Calculated properties

| compound | case | method | remark | core-level In 3d binding-energy shift (relative to its element's mean in the defect-free film) [eV] |
|---|---|---|---|---|
| amorphous In-Zn oxide (In:Zn = 1:3) | In atom (with a share of the trapped electrons; neighbours O at 2.19, 2.23, 2.28, 2.35 and 2.39 Å; nearest metal Zn at 2.67 Å; 1.93 Å from the defect) at an O vacancy holding one H (charge -1; as H on metal; the missing O was bonded to 2 In and 2 Zn; nearest metals Zn at 1.9 Å, In at 1.9 Å, Zn at 2.1 Å, In at 2.4 Å and Zn at 2.7 Å) | r²SCAN ΔSCF | not checked against measurements; a learned potential made the glass; it may ionize in a larger cell; metals trap two of the electrons, and in HSE06 such forms are almost never as stable as charge +1; without the cell's charged background, about 0.2 eV higher per unit of positive charge | -0.43 |
| amorphous In-Ga oxide (In:Ga = 2:1) | In atom (neighbours O at 2.09, 2.14, 2.14, 2.19, 2.30 and 2.49 Å; nearest metal Ga at 3.25 Å; 2.03 Å from the defect) at an O vacancy (charge +2; the missing O was bonded to 2 In and 1 Ga; nearest metals In at 2.0 Å, In at 2.1 Å, Ga at 2.4 Å, In at 2.9 Å and Ga at 3.4 Å) | LAK ΔSCF on r²SCAN geometries | not checked against measurements; a learned potential made the glass; includes a lasting rearrangement of the glass; without the cell's charged background, about 0.2 eV higher per unit of positive charge | 0.07 |